{"compound": "CFBr⁺ + CF2⁻ channel in the electron-impact ion-pair dissociation of gas-phase C2F3Br", "system": "parent molecule: bromotrifluoroethylene", "method": "CCSD(T)//ωB97X-D3(BJ)", "remark": "not checked against measurements", "thermochemical threshold at 0 K [eV]": 13.23}